According to r²SCAN, yttrium palladium silicide (YPdSi2) in Cmcm has a Bader volume averaged over Y sites of 15.4 Å3, a Bader volume averaged over Pd sites of 21.0 Å3 and a Bader volume averaged over Si sites of 17.6 Å3.
At the HSE06 level, scandium osmium oxide (ScOsO4) in P21/c shows a calculated direct band gap of 2.21 eV.